DFT results

Formula & Space group & Case & Method & Remark & Result \\
\hline
diamond cubic Si & Fd3̄m & In–Ga defect pair (In_{Si}–Ga_{Si}), global-minimum configuration found for each charge state & DFT-HSE06 & the pair may not be bound & change in defect formation energy at -1.5% volumetric strain under hydrostatic deformation, charge state -2, Fermi level at the VBM 133 meV; change in defect formation energy at +1.5% volumetric strain under hydrostatic deformation, charge state -2, Fermi level at the VBM -134 meV \\
freestanding Hf₀.₅Zr₀.₅O₂ membrane with (001) faces and 5 cation layers, derived from the polar oIII polymorph (Pca2_1) & - & polar axis: c, ordering: alternate Hf and Zr planes, adsorbates: none, face labels: by as-cut polarization & r2SCAN+rVV10 & not checked against measurements; the film left that phase as it relaxed, and what it became depends on the search & surface excess energy per unit area relative to the parent crystal, averaged over both sides 1.903 J m⁻²; relative energy with the bulk monoclinic (P21/c) phase set to zero 667.4 meV per cation; vacuum level offset ΔE_vac (positive polar face minus negative polar face) 0.05 eV \\
layered hexagonal (held flat) Al0.83Sc0.17N with Lu on 4.17% of the cation sites & - & stress-free, one quasi-random Al38Sc8Lu2N48 cell & DFT-r2SCAN & not checked against measurements & lattice parameter a 3.387 Å; cell parameter c 4.266 Å \\
low-density a-InGaZnO₄ (ρ = 5.24 g/cm³) & - & O atom (bonded to 3 Ga; 3.93 Å from the defect) at interstitial H (charge -1; as H on metal; nearest metals Zn at 1.7 Å, Zn at 1.8 Å, Ga at 3.3 Å, In at 3.5 Å and In at 3.6 Å) & HSE06 on r2SCAN geometries & such values missed their lab check; a learned potential made the glass; usually not the lowest form at this charge; includes a lasting rearrangement of the glass & oxygen-17 quadrupolar coupling C_Q 5.38 MHz \\
bare Al(111) & - & N atom (bonded to 2 H, and to 2 Al of the surface) of intact adsorbed NH2, coverage 0.91 per nm² & r2SCAN on r2SCAN+rVV10 geometries & - & ground-state partial charge on N from Bader analysis -1.74 e; q_Bader(N) with the core hole (hole charge included) -1.52 e; extra electrons in the adsorbate's Bader volumes with the core hole relative to the ground state (overestimate of charge transfer) 0.35 \\
ZrO₂:Ba (Pca2₁, 6.25% cation-site substitution, 3.12% of O sites vacant for charge balance) & - & biaxially strained (+2%) (001) film, one Zr₃₀Ba₂O₆₂ special quasi-random supercell, monodomain state, direction 1 the long axis and direction 3 the polar axis, with P measured from fluorite & DFT-r2SCAN & not checked against measurements & piezoelectric stress constant e33 -2.88 C/m2; piezoelectric stress constant e31 -3.63 C/m2; piezoelectric stress constant e32 -4.35 C/m2; piezoelectric stress constant e15 -0.82 C/m2; piezoelectric stress constant e24 -0.03 C/m2 \\
P2O5-SiO2 glass with an atomic ratio Si:P of 8:1 (model composition Si₃₂P₄O₇₄) & - & reaction P-O + H2 → P-H + H-O of one molecule with one P-O bond, at one 1.58 Å bond picked for a low product, with the attacked P bonded to 4 O, and the leaving O to 1 P and 1 Si at an angle of 147° to the bond, at the transition state & r2SCAN+rVV10 & the glass is a bond-switching model; the highest of 2 saddles; the H passes by way of another atom; a higher saddle may lie on the way & ν_imag (rest of the glass frozen) 1518 1/cm; P–O distance (attacked atom to leaving atom) 1.58 Å; d(P–H) between the attacked atom and the attacking atom from the molecule 1.79 Å; H–H separation between the attacking and transferring atoms of the molecule 1.06 Å; separation between the departing oxygen and the hydrogen being transferred 2.60 Å \\
wurtzite-structure GaN containing 12.5 at.% zinc and 4.17 at.% tungsten relative to total cations & - & relaxed lattice parameters and positions (zero stress), one Ga₄₀Zn₆W₂N₄₈ SQS, no configurational averaging & DFT-r2SCAN & not checked against measurements & kt² 1.3 % \\
pristine α-Al₂O₃(0001) & - & ordered monolayer of the alcohol C12H26O (R-OH → RO* + H*, R = dodecyl, H* on a surface anion), areal density 5.11 nm⁻², 1-molecule supercell & rev-vdW-DF2 & this kind of calculation missed its lab check & SAM thickness (uncoated surface's top atom to molecules' top atom, H atoms excluded) 15.3 Å \\
Hf(NEt2)4 adsorbed on amorphous SiO2 with 4.1 Si-CH3 per nm² & - & adsorbed as the whole molecule, 0.34 per square nanometre & HSE06-D3//r2SCAN+rVV10 & not checked against measurements; one small patch, and a learned potential made the glass & adsorption energy (negative if bound) -0.95 eV \\
rock salt GaN with Ca on 33.3% of the cation sites and Ta on 16.7% of the cation sites & - & stress-free, one quasi-random Ga24Ca16Ta8N48 cell & DFT (LDA) & the same calculation in HSE06 missed its lab check & calculated electronic band gap (counting any defect levels) 1.50 eV \\
gaseous NEt2⁺ & - & singlet, rearranged, cation of: diethylaminyl radical & ωB97X-D3(BJ) & - & minimum C-H distance 1.098 Å; shortest C-C distance 1.478 Å; minimum C-N distance 1.279 Å \\